First-principles data

Task: estimate the GGA-PBE result for YScO3 (yttrium orthoscandate) (P3m1, No. 156).
Answer: theoretical electronic band gap 3.69 eV
Experiment gives YScO3 (phase not stated) a band gap of 5.8 eV (film, co-sputtered on Ge).

Task: estimate the GGA-PBEsol result for WHf2SiO8 (Imm2, No. 44).
Answer: N(E) within ~0.4 eV of E_F 0.351 states/eV per atom

Q: What does GGA-PBE give for CaPbTe2 (P4/mmm, No. 123) (+2.4% isotropic strain within the (001) plane)?
A: The theoretical electronic band gap is 0.95 eV.

Q: What does GGA-PBE give for Na2AgCuO4 (Amm2, No. 38) (+1.5% isotropic strain within the (100) plane)?
A: The atomic volume is 15.1 Å3/atom.

Task: estimate the HSE06@PBE result for In2B3N5 (Fmm2, No. 42) (P = 0.5 GPa).
Answer: theoretical minimum vertical band gap 3.652 eV

Task: estimate the LDA result for MnP-type nickel monosilicide.
Answer: N(E) within ~0.2 eV of E_F 0.255 states/eV per atom

Q: What does GGA-PBEsol give for Si2GeC (P1, No. 1)?
A: The N(E) within ~0.4 eV of E_F is 0.093 states/eV per atom.

Q: What does PET-OMat-S (machine-learned potential) give for AgPdSn (I4/mmm, No. 139)?
A: The heat of formation is -0.27 eV per atom.

Q: What does r²SCAN give for Ta2AsP (Imm2, No. 44) (-3% biaxial strain in (001), no Poisson relaxation)?
A: The N(E) within ~0.2 eV of E_F is 0.114 states/eV per atom, the energy difference ΔE with respect to the unstrained lattice is 50.84 meV/atom and the average of the two in-plane principal stresses (tension taken as positive) is -17.47 GPa.

Q: What does TPSS give for Ti3Cr3C2N4 (P3m1, No. 156) (remark: doubtful)?
A: The N(E) within ~0.4 eV of E_F is 0.397 states/eV per atom and the largest on-site spin moment is 2.033 μ_B.

Task: estimate the GGA-PBEsol result for β-trilithium nitride.
Answer: wavenumber of the lowest-lying optical phonon at the Brillouin zone centre (negative if imaginary) 234.2 cm⁻¹ and orientationally averaged electronic relative permittivity ε_r,∞ 5.515

Q: What does rev-vdW-DF2 give for CuSnO2 (P4mm, No. 99) (keeping the CdSnO2 lattice)?
A: The mean NN distance is 2.076 angstrom and the average Cu-site bond length (4 nearest neighbors) is 2.007 angstrom.